Calculated properties

Task: estimate the PET-MAD-S 1.6+D3(BJ) (machine-learned potential) result for MoWS2TeSe [P3m1, No. 156] ((1,1) superlattice).
Answer: mean atomic volume 20.2 Å³ per atom

Q: What does DFT (LDA) give for a 2D sheet of ZrSSe (parallel-stacked bilayer, S on top of Zr) (remark: doubtful)?
A: The ionization potential is 5.94 eV.

Q: What does DFT (LDA) give for a 2D sheet of Bi2Te3?
A: The electron affinity χ is 4.56 eV.

Task: estimate the rev-vdW-DF2 result for a sheet of GeC (two layers, turned 180°, C over C).
Answer: electron affinity χ 3.19 eV

Q: What does DFT (r2SCAN) give for ordered Mo0.5W0.5O3 [P2_1/m, No. 11] ((2,2) superlattice)?
A: The formation energy from the elements is -2.17 eV/atom.

Q: What does DFT (LDA) give for Cu2ClBr [Pmc21]?
A: The formation energy from the elements is -0.47 eV/atom.

Q: What does DFT (LDA) give for a 2D sheet of Sb2Se2Te?
A: The theoretical band gap Eg is 0.69 eV.

Q: What does DFT-PBEsol give for ordered Hf0.5Ti0.5C [P4/mmm, No. 123]?
A: The density of states within about 0.4 eV of the Fermi energy is 0.162 states/eV per atom.

Task: estimate the PBEsol+SOC result for ordered Mg0.5Zn0.5Te [P-4m2, No. 115].
Answer: theoretical band gap Eg 1.22 eV

Q: What does optB88-vdW give for BiSrBa3Sb [Pmmm, No. 47] ((2,2) superlattice)?
A: The mean atomic volume is 44.1 Å³ per atom.

Q: What does rev-vdW-DF2 give for Sn2Pb2SSe3 [Pm] (2 + 2 superlattice)?
A: The average bond length from Sn to its 3 closest atoms is 2.823 angstrom and the average bond length from Pb to its 3 closest atoms is 2.987 angstrom.

Task: estimate the DFT (LDA) result for a 2D sheet of WS2 (2L, θ = 180°, S atop S).
Answer: interlayer binding energy Eb of the two sheets 0.083 J/m2